{"compound": "ScInGa2Al4O12", "space_group": "Pm", "method": "revPBE", "remark": "doubtful: it includes the strain energy of another functional's geometry", "energy of mixing from ScGaAl2O6 and InGaAl2O6 in the Pm structure [meV/atom]": 1.773}
{"compound": "LaSi2NbO8", "space_group": "I-4m2", "system": "neutral Nb-on-Si antisite (site 1 of 2), 36-atom cell", "method": "PBE", "net spin moment of the cell [μB]": 1, "largest spin moment on one atom [μB]": 0.182}
{"compound": "Li3GaAl2O6", "space_group": "C2/m", "system": "(100) face, 13.0 Å film", "method": "PBEsol", "calculated smallest direct gap [eV]": 2.455}
{"compound": "PdAu", "space_group": "R-3m", "system": "(11-20) face, 7.2 Å film", "method": "PBE", "mean distance to the nearest neighbour [Å]": 2.778, "distance between the film's outermost nuclei [Å]": 5.677, "shortest distance between two atoms [Å]": 2.733}